At the DFT (PBEsol) level, MoAs (molybdenum monoarsenide) in P63/mmc shows a density of states within about 0.4 eV of the Fermi level of 0.477 states/eV per atom.